DFT results

Task: estimate the r2SCAN meta-GGA result for C49 titanium disilicide (Cmcm) (remark: without LO-TO splitting).
Answer: maximum zone-center phonon frequency (no LO-TO splitting) 475 cm-1

Task: estimate the r2SCAN meta-GGA result for RuTiSr2O6 (I4/m) (at 20 GPa) (remark: without LO-TO splitting).
Answer: maximum zone-center phonon frequency (no LO-TO splitting) 915 cm-1

Q: What does DFT (PBEsol) give for BiLiRb2 (Cmcm) (remark: without LO-TO splitting)?
A: The maximum zone-center phonon frequency (no LO-TO splitting) is 407 cm-1.

Task: estimate the r2SCAN meta-GGA result for AlGa2P2As (P-3m1) (at 3 GPa) (remark: without LO-TO splitting).
Answer: maximum zone-center phonon frequency (no LO-TO splitting) 298 cm-1

Task: estimate the SevenNet-0 (machine-learned potential) result for PbHf3 (Cmcm) (remark: doubtful; without LO-TO splitting).
Answer: maximum zone-center phonon frequency (no LO-TO splitting) 112 cm-1

Task: estimate the DFT-LDA result for CuAu-type IrNb (-1% uniaxial strain along [100]) (remark: without LO-TO splitting).
Answer: maximum zone-center phonon frequency (no LO-TO splitting) 213 cm-1

Q: What does r2SCAN meta-GGA give for YP5 (yttrium pentaphosphide) (P2_1/m) (remark: without LO-TO splitting)?
A: The maximum zone-center phonon frequency (no LO-TO splitting) is 506 cm-1.

Task: estimate the r2SCAN+D3(BJ) result for ZrSnS2Te2 (P3m1) (+0.75% uniaxial strain along [11-20]) (remark: without LO-TO splitting).
Answer: maximum zone-center phonon frequency (no LO-TO splitting) 301 cm-1

Task: estimate the DFT (PBEsol) result for Ga3Au4 (I4/mmm) (on the lattice of Au4Al3) (remark: without LO-TO splitting).
Answer: maximum zone-center phonon frequency (no LO-TO splitting) 215 cm-1

Task: estimate the HISS result for MoZnF6 (R-3) (remark: without LO-TO splitting).
Answer: maximum zone-center phonon frequency (no LO-TO splitting) 684 cm-1

Task: estimate the DFT-LDA result for stibnite diantimony trisulfide (Pnma) (remark: without LO-TO splitting).
Answer: maximum zone-center phonon frequency (no LO-TO splitting) 322 cm-1

Task: estimate the DFT (PBEsol) result for AlGa2Pd2 (P-3m1) (remark: without LO-TO splitting).
Answer: maximum zone-center phonon frequency (no LO-TO splitting) 311 cm-1

Task: estimate the PET-OMat-S (machine-learned potential) result for Nb2CSi (Pmn2_1) (remark: without LO-TO splitting).
Answer: maximum zone-center phonon frequency (no LO-TO splitting) 662 cm-1

Task: estimate the r2SCAN meta-GGA result for AcBr2I (Cmcm) (+3% uniaxial strain along [010]) (remark: without LO-TO splitting).
Answer: maximum zone-center phonon frequency (no LO-TO splitting) 145 cm-1

Q: What does r2SCAN meta-GGA give for NiRbPF6 (P3) (remark: without LO-TO splitting)?
A: The maximum zone-center phonon frequency (no LO-TO splitting) is 807 cm-1.

Task: estimate the SevenNet-l3i5 (machine-learned potential) result for NbTaAsP (Pc) (remark: without LO-TO splitting).
Answer: maximum zone-center phonon frequency (no LO-TO splitting) 355 cm-1